Calculated properties

With PBEsol, we obtain for F substituting for O in HAlO2 (space group Pa-3) (1 in 16) a substitution energy of 3.47 eV.
With PBE+D3(BJ), we obtain for a neutral Se vacancy (site 3 of 4) in TaMo3Se8 (space group P-6m2) (36-atom cell) a mean outward shift of the defect site's first shell of neighbours of 0.005 Å and a largest shift of a host atom of 0.070 Å.